Simulation summary

freestanding (-111)-oriented monoclinic ZrO2 (P21/c) thin film with a thickness of 5 cation layers, 1 O per face in a 44 Å² surface unit cell, each replaced with 2 Cl; r²SCAN+rVV10 (remark: not checked against measurements); average bond length d_avg in cation layer 1 from the surface (mean of both sides of the slab) 2.187 Å; average bond length d_avg in cation layer 2 from the surface (mean of both sides of the slab) 2.143 Å; average bond length d_avg in cation layer 3 from the surface (mean of both sides of the slab) 2.142 Å